optB88-vdW//rev-vdW-DF2 run on CH3C(C)C(CH)CH3* + O* -> CH3C(C)C(C)CH3* + OH* on Ru (10-11) (remark: the same calculation in rev-vdW-DF2 missed its lab check) finished: energy barrier measured from the isolated adsorbed reactants = 1.42 eV